DFT results

rubidium bismuth bromide RbBi₂Br₇ (P1̄, No. 2), (100) facet, 14.7 Å thick film by DFT-PBEsol -> surface energy γ 0.18 J/m²
calcite-type TiBO3 (R-3c), neutral N interstitial, 40-atom cell, from the pure elements by DFT-PBEsol -> E_f 0.89 eV
HfAgZn14 (Amm2), neutral Ag-on-Zn antisite (next to 12 Zn), 32-atom cell by DFT-r2SCAN -> mean outward relaxation of the nearest neighbours around the defect 0.022 Å, maximum atomic displacement in the host lattice 0.045 Å
Ti6Rh8NiPd (I4/mmm) by WC -> computed band gap 0.00 eV
(110)-oriented intermetallic CoCu₃Al₄ surface (P4/mmm, No. 123), 6.2 Å thick film by DFT-PBEsol -> computed band gap 0.00 eV
barium lead zirconium oxide BaPbZr₂O₆ (R3, No. 146) by DFT-PBEsol -> formation energy -2.93 eV atom⁻¹
Ca2NiCu (R3m), (11-20) surface, 8.1 Å film by DFT (LDA) (remark: doubtful: it includes the strain energy of another functional's geometry) -> surface energy γ 0.96 J/m²
(101̄0)-oriented intermetallic Ca₂Mg₃Ir surface (P6₃/mmc, No. 194), 10.2 Å thick film by r2SCAN+D3(BJ) -> surface energy γ 0.89 J/m²
hafnium sulfide HfS₂ (Fd3̄m, No. 227), (001) facet, 7.7 Å thick film by DFT-HSE06 -> ionization potential 6.36 eV
(010)-oriented Ca₂CoO₆Te surface (P2₁/c, No. 14), 5.6 Å thick film by rMS-RPBEl -> highest spin moment of any atom 2.677 μ_B
In3GaP4 (Pm), Ru substituting for Ga, 1 in 4 by r2SCAN+rVV10 -> total magnetization of the cell 0.926 μ_B, highest spin moment of any atom 0.385 μ_B
(110)-oriented intermetallic Ca₂MgAu surface (P4/mmm, No. 123), 10.2 Å thick film by DFT-r2SCAN -> mean nearest-neighbour distance 3.088 Å, height difference between the highest and lowest nuclei in the film 7.819 Å, smallest interatomic separation 2.962 Å